First-principles data

When the Hf_Ti defect (6-fold site) in LiScTi₂O₆ (R3) (1 of 8 replaced) is calculated with r²SCAN+D3(BJ), the substitution energy is -1.0 eV. When the Sn_Nb defect in NbMo₃ (P4/mmm) (1 of 8 replaced) is calculated with PET-OMAD-S (machine-learned potential), the substitution energy is 1.1 eV. We ran r²SCAN+SOC on the Zr_Ti defect in Ti₂WNi (Fm3̄m) (1 of 16 replaced) (remark: doubtful: it includes the strain energy of another functional's geometry) and found that its substitution energy is 0.6 eV. When the Sc_Ta defect in 2H-tantalum diselenide (1 of 8 replaced) is calculated with PET-OMat-S (machine-learned potential) (remark: doubtful: it includes the strain energy of another functional's geometry), the substitution energy is -0.8 eV. We ran optB88-vdW on the Zn_As defect in Cu₃AsS₄ (P4̄3m) (1 of 8 replaced) (remark: doubtful: it includes the strain energy of another functional's geometry) and found that its substitution energy is -0.9 eV. When the Ni_Co defect in LaCoC₂ (Cc) (1 of 8 replaced) is calculated with GGA-PBEsol, the substitution energy is 0.0 eV. We ran PET-OMAD-S (machine-learned potential) on Ge substituting for As in Sb4AsTe7 (P-3m1) (1 in 4) (remark: doubtful: it includes the strain energy of another functional's geometry) and found that its substitution energy is -0.5 eV. When the Re_P defect in chalcopyrite-type CuPN₂ (1 of 10 replaced) is calculated with r²SCAN+SOC (remark: doubtful: it includes the strain energy of another functional's geometry), the substitution energy is 2.5 eV. When the Ga_Al defect in NbRu₂Al (Fm3̄m) (1 of 8 replaced) is calculated with GGA-PBEsol, the substitution energy is 0.5 eV. When the Au_Pt defect (next to 5 Ag and 3 Pt) in Sr₂Pt₅Ag₅ (Pmmm) (1 of 10 replaced) is calculated with r²SCAN+rVV10 (remark: doubtful: it includes the strain energy of another functional's geometry), the substitution energy is 0.0 eV. When the Y_Ta defect in A15 Ta₃Sn (1 of 24 replaced) is calculated with DFT-LDA (remark: doubtful: it includes the strain energy of another functional's geometry), the substitution energy is 0.9 eV. We ran r²SCAN on Si substituting for Al (next to 8 Al and 4 Mo) in TaTiMo2Al12 (Fmmm) (1 in 24) and found that its substitution energy is 0.8 eV. We ran MS-PBEl on the As_Au defect in A15 V₃Au (1 of 8 replaced) (remark: doubtful: it includes the strain energy of another functional's geometry) and found that its substitution energy is -1.6 eV. When Mg substituting for Ca in CaRu2P2 (I4/mmm) (1 in 5) is calculated with GGA-PBEsol, the substitution energy is 1.4 eV. When Pt substituting for B (site 2 of 4) in B3Si (Imma) (1 in 24) is calculated with r²SCAN+rVV10, the substitution energy is 4.0 eV. When the Sb_Te defect (site 1 of 4) in CuGa₅Te₈ (C2) (1 of 24 replaced) is calculated with GGA-PBEsol (remark: doubtful), the substitution energy is 0.6 eV. We ran r²SCAN on Cu substituting for Ir (site 1 of 2) in TaIr (Pmma) (1 in 12) and found that its substitution energy is 1.5 eV. When the Ge_Sb defect (5-fold site) in CuTi₂Sb₃ (P4̄m2) (1 of 12 replaced) is calculated with GGA-PBEsol, the substitution energy is 0.5 eV. We ran HSE on Y substituting for Sr in layered perovskite Sr2RuO4 (I4/mmm) (1 in 10) (remark: doubtful: this method may have relaxed the cell to another structure than the given one) and found that its substitution energy is -2.2 eV. We ran SCAN on the Rh_Ru defect in Na₄RuH₆ (R3̄c) (1 of 4 replaced) (remark: doubtful: it includes the strain energy of another functional's geometry) and found that its substitution energy is 0.6 eV. When the C_N defect (site 1 of 2) in ScHf₅N₆ (C2/m) (1 of 18 replaced) is calculated with PET-MAD-S 1.6 (machine-learned potential), the substitution energy is 1.4 eV. We ran rev-vdW-DF2 on Cl substituting for S in Hf2TiSSe5 (P3m1) (1 in 4) (remark: doubtful: it includes the strain energy of another functional's geometry) and found that its substitution energy is 0.1 eV. We ran r²SCAN+D4 on the Al_Zn defect (5-fold site) in Sr₃Ag₃Zn₈ (C2/m) (1 of 16 replaced) (remark: doubtful: it includes the strain energy of another functional's geometry) and found that its substitution energy is -0.1 eV. We ran r²SCAN on the Ba_Ti defect in gamma titanium aluminide (1 of 16 replaced) and found that its substitution energy is 4.4 eV. When Al substituting for Si in Pt3Si (C2/m) (1 in 8) is calculated with r²SCAN, the substitution energy is -0.7 eV. We ran DFT-LDA on the Al_Ge defect (next to 3 S and 3 Te) in SnGe₂STe₂ (P3m1) (1 of 8 replaced) (remark: doubtful: it includes the strain energy of another functional's geometry) and found that its substitution energy is -0.4 eV. When F substituting for O in LaCuO3 (R-3c) (1 in 24) is calculated with HSE (remark: doubtful: the cells may differ in a second way, such as a distortion that only some of them made, so their differences needn't come from the stated change), the substitution energy is -3.7 eV. When the Au_Ru defect in RuRhPt₂Al₄ (P4mm) (1 of 4 replaced) is calculated with BEEF-vdW, the substitution energy is 1.5 eV. We ran r²SCAN on P substituting for S (3-fold site) in TlCuHfS3 (Cmcm) (1 in 18) and found that its substitution energy is 2.3 eV. We ran r²SCAN-L on Mg substituting for Ga (next to 4 As) in GaAlAsSb (R3m) (1 in 8) (remark: doubtful: it includes the strain energy of another functional's geometry) and found that its substitution energy is -0.2 eV. We ran PET-OMAD-S (machine-learned potential) on the Cd_Pd defect (12-fold site) in LaPd₈Cu₄ (C2/m) (1 of 16 replaced) and found that its substitution energy is -0.4 eV. When Au substituting for Pd (next to 8 Pd and 4 Pt) in Pt2Pd3 (I4/mmm) (1 in 15) is calculated with SOGGA (remark: doubtful: it includes the strain energy of another functional's geometry), the substitution energy is 0.0 eV.